First-principles data

compound & symmetry & functional & remark & formation energy [eV/atom] \\
\hline
NiIn$_2$ & #164 & PBE & - & 0.08 \\
MgY2NiCu & Cmmm & PBEsol & - & -0.32 \\
GeSiO$_4$ & #20 & PBE+D3(BJ) & doubtful: it includes the strain energy of another functional's geometry & -2.17 \\
Al$_5$C$_3$N & #186 & PET-MAD-S 1.6 (machine-learned potential) & - & -0.50 \\